r²SCAN+rVV10 predicts that Fr6Te2S (space group No. 139) has a net magnetization of 0.00 μB/atom. HSE06 predicts that MnGaF3 (space group No. 160) has a calculated bandgap energy of 4.51 eV. PBEsol predicts that Mn2MoIn (space group No. 225) has an average volume per atom of 13.9 Å³/atom. r²SCAN+rVV10 gives SrCu2F6 (space group No. 14) an average volume per atom of 12.4 Å³/atom. r²SCAN+U gives NiIn3O6 (space group No. 54) a calculated Eg^dir of 0.35 eV. r2SCAN gives GdZrO4 (space group No. 2) a D_calc of 6.88 g/cm3, an energy relative to competing phases of 97 meV atom⁻¹ and an energy of cohesion of 6.87 eV/atom. r²SCAN+rVV10 gives InZr3F13 (space group No. 164) a net magnetization of 0.00 μB/atom. r²SCAN+U predicts that Ca3Fe4V6O24 (space group No. 2) has a shear modulus of 37 GPa and a Young's modulus (Y) of 99 GPa. HSE06 predicts that CoBr2 (cobalt bromide) (space group No. 33) has an E_form of -0.97 eV/atom. Measurements on CoBr2 (C6, P-3m1) find a formation enthalpy of -220.9 kJ/mol (298 K). r²SCAN+U predicts that Nd4Cu5O11 (space group No. 12) has an E(lowest collinear) − E(spin spiral) of 3.2 meV per magnetic atom, a spin-spiral rotation angle per unit length of 285 ° per nm, a spin-spiral wavelength λ of 13 Å and an angle away from parallel or antiparallel alignment for the spiral's nearest rotating spins of 80 deg. r2SCAN predicts that CoNi (space group P-6m2) has a site magnetic moment (max.) of 1.98 μ_B, a saturation magnetization of 1.41 T, a magnitude of the spin polarization at the Fermi level of 71 % and an E(lowest non-FM order) − E(FM) of 110 meV per magnetic atom. When CoNi (Fm-3m) is measured, the ordered moment is 1.8 μB (for Co, neutron diffraction) and the saturation moment per atom is 1.2 μB (extrapolated to 0 K and infinite field, magnetic induction). r2SCAN gives Fe7Co3Al10 (space group P4/mmm) a net magnetization of 0.00 μB/atom.